When an antimony atom occupying a silicon lattice site in SiH (P-3m1) (1/18 substitution) is calculated with r²SCAN+D3(BJ) (remark: doubtful), the total spin magnetic moment of the cell is 0.499 μ_B and the largest local magnetic moment (spin contribution) is 0.022 μ_B.

We ran PBE on Sb4Se3Te3 (C2/m) (remark: doubtful: it includes the strain energy of another functional's geometry) and found that its ΔH_f is -0.15 eV atom⁻¹.

When the (010) surface of LiBC5 (Amm2) (7.6 Å film) is calculated with RPBE, the ionization energy is 5.22 eV.

We ran PET-OMat-S (machine-learned potential) on Nb2Mo2SeS5 (Pm) and found that its average volume per atom is 17.8 A^3/atom.

We ran PBEsol on the (11-20) surface plane of ordered Cd0.2Hg0.8S (R3m) (4.1 Å thick film) and found that its surface formation energy is 0.22 J m⁻².

We ran rev-vdW-DF2 on the (110) surface plane of rocksalt NiO (5.7 Å thick film) (remark: doubtful: it includes the strain energy of another functional's geometry) and found that its surface formation energy is 1.05 J m⁻².

When a sheet of SnGeSeS is calculated with LDA (remark: doubtful: it includes the strain energy of another functional's geometry), the alloy formation energy referenced to the corresponding SnGeSe2 and SnGeS2 sheets is 25.97 meV per atom.

We ran r2SCAN on ordered FeTe0.5S1.5 (Pm) (remark: doubtful: it includes the strain energy of another functional's geometry) and found that its ΔH_f is -0.30 eV atom⁻¹.

When the (110) surface plane of Ru2PtNi (Pmmm) (6.5 Å thick film) is calculated with MACE-MPA-0 (machine-learned potential), the surface formation energy is 1.92 J m⁻².

We ran r2SCAN on Hf6NiSb2 (P-62m) and found that its N(E) within ~0.4 eV of E_F is 0.557 states/eV per atom.

We ran PET-OMat-S (machine-learned potential) on PtNiGeSi (P2_1) and found that its ΔH_f is -0.32 eV atom⁻¹.

We ran PBEsol on Cu2ScInW4O16 (C2) and found that its ΔH_f is -2.08 eV atom⁻¹.